Calculated properties

Compound	Case	Method	Remark	Result
isolated H⁰–Ir⁰ atom pair	lowest-energy state found, with respect to the isolated atoms	scalar-relativistic MP2	not checked against measurements; lacks spin-orbit coupling, which matters here	two-body interaction energy at 1 Å separation 4.467 eV; two-body interaction energy at 1.1 Å separation 0.783 eV; two-body interaction energy at 1.2 Å separation -1.347 eV; two-body interaction energy at 1.3 Å separation -2.506 eV
Si–Si bond rupture in aqueous medium with OH⁻ as the etching species (silicon represented by the cluster Si(OH)₃–SiH₃)	1 M etchant, 3 more waters treated explicitly, associative channel	LC-ωPBE-D3(BJ)/SMD//B3LYP-D4	this method missed its lab check	Gibbs free energy of the product complex relative to the separated reactants at 25 °C -107.8 kJ mol⁻¹
the reaction BH2* → BH* + H* on Ir(211)	-	RPBE//rev-vdW-DF2	-	transition-state energy relative to the adsorbed reactant 0.04 eV
alpha-cristobalite SiO₂ (101) surface, single silanol coverage 4.9 /nm²	reaction O-MoCl4* + MeOH → O-MoCl3(OMe)* + HCl (co-reactant's ligand exchange; following O-H* + MoCl5 → O-MoCl4* + HCl; the grafted Mo is bonded to one O of the surface), in-plane supercell area 1.63 nm²	rev-vdW-DF2//r2SCAN+rVV10	r2SCAN+rVV10 missed its lab check on barriers; the saddle may be that of another motion	energy barrier measured from the adsorbed state 0.67 eV; apparent activation energy (TS relative to the separated reactants) -0.39 eV; Ea,rev (from adsorbed products) 0.06 eV; energetic span of the reaction path, desorption included (largest rise from any state to a later one) 1.16 eV
reaction Ti(N(CH3)2)2Cl2* + Al* → Ti(N(CH3)2)2Cl* + AlCl* on Al-terminated Al3Ti(110)	-	harmonic transition-state theory on r2SCAN+rVV10//rev-vdW-DF2	the same calculation in rev-vdW-DF2 missed its lab check on barriers; a lower path, on which other bonds change too, may exist	lg(kf/s⁻¹) at 200 °C, site-normalised, unit coverages 2.8; lg(kf/s⁻¹) at 300 °C, site-normalised, unit coverages 4.6; lg(kf/s⁻¹) at 400 °C, site-normalised, unit coverages 5.9; common logarithm of the rate constant of the back reaction in s⁻¹ per site, at 300 °C and unit coverages 0.8
gas-phase dissociative electron attachment e⁻ + IrCp(chd) → Ir(chd)⁻ + Cp	chd: 1,3-cyclohexadiene	B2GP-PLYP-D3(BJ)//ωB97X-D3(BJ)	not checked against measurements	reaction threshold energy from thermochemistry at 0 K 5.06 eV
one Na atom on a free-standing pristine NbS₂ monolayer with the trigonal prismatic 1H structure	-	r2SCAN+rVV10 on rev-vdW-DF2 geometries	this method missed its lab check; noisy, as this method makes the sheet falsely magnetic	maximum binding energy over all sites, relative to the free atom (positive = bound) 3.23 eV; transition-state energy for penetration relative to the free atom 2.91 eV
subsurface interstitial H under the Ru/Si-terminated CsCl-type RuSi(110) surface	1.4 H atoms/nm², most stable site 2.15 to 4.3 Å deep	r2SCAN+rVV10 on rescaled rev-vdW-DF2 geometries	the same calculation in rev-vdW-DF2 missed its lab check on pure metals	reaction energy ΔE for 1/2 H₂(g) → absorbed H (ΔE < 0 exothermic) 1.54 eV; energy referenced to hydrogen adsorbed on the surface 1.82 eV